First-principles data

Calculations on an O atom (bonded to 2 In and 2 Zn at 1.97 to 2.21 Å) in a-InGaZnO₄ at a low density of 5.53 g/cm³ (defect-free quenched configuration #3) with HSE06 on r²SCAN geometries (remark: such values missed their lab check; a learned potential made the glass) yield a ¹⁷O C_Q of -1.45 MHz.